Formula, Space group, Method, Result
GeRuO4, Cmmm, DFT (r2SCAN), formation energy -1.45 eV/atom
Zr3Co5Ni16, No. 215, DFT (r2SCAN), density 8.61 g/cm³; energy above competing phases 95 meV/atom; cohesive energy 4.94 eV/atom; states at Fermi level 0.86 per eV per atom